When the (100) facet of tetragonal TaNiAl₂ (space group I4̄m2) (5.7 Å film) is calculated with PW91, the work function φ is 4.3 eV.

We ran revPBE on CaMgF4 (space group P4/mmm) and found that its mean atomic volume is 13 Å^3/atom.